{"formula": "monoclinic MgTe3Zn2", "sg": "Cc, no. 9", "case": "(010) slab, ZnTe termination above ZnTe, from the bulk band edges", "xc": "r2SCAN+rVV10", "ionization potential [eV]": 5.69}
{"formula": "β-Mn2O7V2", "case": "(111) slab, O termination above O, from the bulk band edges", "measured": "Mn2O7V2 (phase not stated): ionisation energy = 5.5 eV (film, n-type, undoped, UPS)", "xc": "DFT-HSE06", "ionization potential [eV]": 7.24}